Simulation summary

SrCaB2O5 (Pbca); r2SCAN; dE_g/dP: 84.9 meV/GPa; calculated band gap volume deformation potential: -6.43 eV; calculated rate of change of the minimum vertical gap with the natural logarithm of volume: -6.43 eV; modulus of hydrostatic compression: 75.8 GPa